CsTiO$_{2}$ [Fd$\bar{3}$m, no. 227] was studied in DFT (r2SCAN), where its enthalpy of formation equals -2.5 eV/atom. Within DFT (r2SCAN), EuNi$_{3}$Cu$_{2}$ [P6/mmm, no. 191] is found to have an enthalpy of formation of -0.1 eV/atom.